Calculated properties

gaseous Fe(CO)3, name: tricarbonyliron | r²SCAN-D4//ωB97X-D3(BJ) (remark: not checked against measurements) | ionization energy without geometry relaxation: 8.07 eV
gaseous WOF4(OMe2), name: (dimethyl ether)tetrafluorooxotungsten | ωB97M-V//ωB97X-D3(BJ) (remark: not checked against measurements) | ionization energy without geometry relaxation: 11.50 eV | first adiabatic ionization energy (cation fragmented but still loosely held together): 10.41 eV | EA_v: 1.31 eV | AEA: 1.91 eV | VDE (anion): 2.60 eV
gaseous HfF3Cl, name: chlorotrifluorohafnium | PBE0-D3(BJ)//ωB97X-D3(BJ) (remark: not checked against measurements) | ionization energy without geometry relaxation: 12.55 eV | adiabatic IE: 12.02 eV | AEA: 0.63 eV | VDE (anion): 2.30 eV
gaseous SiH(vinyl), name: hydrido(vinyl)silicon | r²SCAN-D4//ωB97X-D3(BJ) (remark: not checked against measurements) | ionization energy without geometry relaxation: 8.41 eV | adiabatic IE: 7.97 eV | EA_v: 1.17 eV | AEA: 1.29 eV | VDE (anion): 1.30 eV